DFT results

Compound	Symmetry	Case	lab value	Functional	Result
ordered Cs<sub>0.5</sub>Rb<sub>0.5</sub>AgF<sub>3</sub>	I422	-	-	DFT (PBEsol)	density of states within about 0.4 eV of the Fermi energy 0.251 states/eV per atom; CsAgF<sub>3</sub>–RbAgF<sub>3</sub> mixing energy (I4/mcm endmembers as reference) 1.704 meV per atom
wurtzite gallium(III) phosphide(10-10) slab	P6<sub>3</sub>mc	film thickness 16.6 Å	GaP (F-43m): ionisation energy 5.83 eV (photothreshold)	PBE+D3	E<sub>vac</sub> − E<sub>VBM</sub> 5.30 eV